Calculated properties

## gaseous Sb(NHMe)3, name: tris(methylamido)antimony
binary-encounter-Bethe (BEB) theory on Hartree-Fock orbitals with an ωB97M-V threshold results
remark: not checked against measurements
electron-impact ionization rate constant (Maxwellian EEDF, Te = 2 eV): 7.6e-16 m³/s
electron-impact ionization rate constant (Maxwellian EEDF, Te = 3 eV): 5e-15 m³/s
electron-impact ionization rate constant (Maxwellian EEDF, Te = 5 eV): 2.9e-14 m³/s
electron-impact ionization rate constant (Maxwellian EEDF, Te = 10 eV): 1.4e-13 m³/s